formula & space group & case & functional & E_surf [J/m^2] \\
\hline
Rb2LiRhH6 & P-3m1 & (11-20) surface, 11.8 Å film & PBEsol & 0.3 \\